Mn3Cr8Si5 in Pm-3m by MACE-MPA-0 (machine-learned potential) -> polycrystalline shear modulus in the Voigt-Reuss-Hill approximation 58.35 GPa, Hill-averaged Young's modulus 153.8 GPa, elastic stiffness c11 181.0 GPa, elastic stiffness c12 120.4 GPa, elastic stiffness c44 90.29 GPa, highest Gamma-point phonon wavenumber of the calculated cell 357.3 cm-1
Ta₇Ag in Im-3m, cubic by DFT (PBEsol) -> DOS near E_F (about ±0.4 eV) 1.023 states/eV per atom, polycrystalline shear modulus in the Voigt-Reuss-Hill approximation 65.42 GPa, Hill-averaged Young's modulus 177.2 GPa, elastic stiffness c11 272.9 GPa, elastic stiffness c12 168.2 GPa, elastic stiffness c44 75.95 GPa
MnPd3Ga2 in P4/mmm, (110) surface, 6.6 Å film by PBEsol+DMFT -> largest lasting magnetic moment of any d shell in the paramagnetic regime 4.181 μ_B, largest equal-time local magnetic moment of any d shell 4.240 μ_B
SrCu2O3 in Cmmm, Hf substituting for Sr, 1 in 6 by r2SCAN meta-GGA -> DOS near E_F (about ±0.4 eV) 0.323 states/eV per atom
CuAgZnZrSe₄ in C2, monoclinic by DFT (PBEsol) -> median of the optical transition energies 3.468 eV, Cu₂ZnZrSe₄–Ag₂ZnZrSe₄ mixing energy (Fmm2 endmembers as reference) -1.503 meV/atom
Co₃PdNi₃ in I4mm, tetragonal by DFT (PBEsol) -> magnetic moment per atom 1.03 μB per atom
RbSnCl₃ in Amm2, orthorhombic, (0 1 0) slab, 11.4 Å thick film by MS0 (remark: doubtful: it includes the strain energy of another functional's geometry) -> E_surf 0.01 J/m²
Li₂CrF₆ in P4₂/mnm, tetragonal, Zn_Li, 1 in every 8 substituted by LDA+U -> net spin magnetic moment per cell 9 μ_B, maximum atom-resolved spin moment 2.446 μ_B
MgZr9In2 in P4/mmm, Ca substituting for Mg, 1 in 4 by PET-OMat-S (machine-learned potential) -> ΔE_sub 1.61 eV
TaPd₆Te in P4/mmm, tetragonal, V_Pd× (next to 8 Pd, 2 Ta and 2 Te), 32-site supercell, all Δμ = 0 relative to the elemental phases by r2SCAN+SOC (remark: doubtful: it includes the strain energy of another functional's geometry) -> energy of formation 1.37 eV
BaHgAsF in P4/nmm, (100) surface, 6.7 Å film by r2SCAN meta-GGA -> E_vac − E_CBM 3.18 eV
CaNiO₃ in R-3c, rhombohedral by DFT (PBEsol) -> DOS near E_F (about ±0.2 eV) 0.569 states/eV per atom, polycrystalline shear modulus in the Voigt-Reuss-Hill approximation 28.73 GPa, Hill-averaged Young's modulus 81.77 GPa, elastic stiffness c11 283.9 GPa, elastic stiffness c12 164.8 GPa, elastic stiffness c13 114.3 GPa
V₅Ga₂Si in Fmmm, orthorhombic, Si_Ga×, 32 atoms per supercell by HSE06 hybrid DFT -> DOS near E_F (about ±0.4 eV) 0.375 states/eV per atom
WMo in Amm2, (010) surface, 8.9 Å film by HSE06 hybrid DFT -> theoretical VBM–CBM gap 0.00 eV
In₃PSb₂ in P-3m1, trigonal, Si_P, 1 in every 4 substituted by r2SCAN meta-GGA -> DOS near E_F (about ±0.4 eV) 0.479 states/eV per atom
Mn₃Fe₄ in R3, rhombohedral, Ni_Fe (site 2 of 2), 1 in every 20 substituted by r2SCAN+rVV10 (remark: doubtful: the run may have ended in a false, metastable or unconverged electronic or spin state) -> DOS near E_F (about ±0.4 eV) 0.738 states/eV per atom, spin polarisation near the Fermi level -60.01 %, net spin magnetic moment per cell 106.8 μ_B, maximum atom-resolved spin moment 3.680 μ_B
CaLaAgTe₃ in P2₁/m, monoclinic, (1 1 0) slab, 7.7 Å thick film by MACE-MPA-0+D3(BJ) (machine-learned potential) -> E_surf 0.78 J/m²
HfFeGe in I4/mmm, (001) surface, 6.6 Å film by BEEF-vdW -> magnetic moment per atom 0.64 μB per atom
elpasolite Cs₂NaUCl₆ by LDA+U -> maximum atom-resolved spin moment 2.626 μ_B
AlPS3Se in P1, Co substituting for Al, 1 in 6 by r2SCAN meta-GGA -> net spin magnetic moment per cell 4 μ_B, maximum atom-resolved spin moment 2.461 μ_B
Co₅Pd₄Ni₃ in Cm, monoclinic, V_Co× (next to 4 Co, 3 Ni and 4 Pd), 36-site supercell, all Δμ = 0 relative to the elemental phases by r2SCAN meta-GGA (remark: doubtful: it includes the strain energy of another functional's geometry) -> energy of formation 0.99 eV
Sc₂NbZn in P4/mmm, tetragonal, Nb_Sc×, 32-site supercell, all Δμ = 0 relative to the elemental phases by DFT (PBEsol) -> energy of formation 0.59 eV
SrAu2Al2 in I4/mmm, (100) surface, 6.5 Å film by v2-sregTM -> E_vac − E_F 3.61 eV
TaSn in P2₁3, cubic by DFT (PBEsol) -> formation energy -0.02 eV/atom